First-principles data

Calculations on a Ga atom (bonded to 4 O at 1.80 to 1.90 Å) in low-density amorphous InGaZnO4 (5.24 g/cm³) (pristine, quenched model 3) with HSE06 on r2SCAN geometries (remark: such values missed their lab check; a learned potential made the glass) yield a quadrupole interaction constant C_Q of the ⁷¹Ga nucleus of 20.1 MHz.